DFT results

Crystal, Symmetry, Functional, Volume [Å³/atom]
LaY2ScP4, P2/m, r2SCAN meta-GGA, 23.2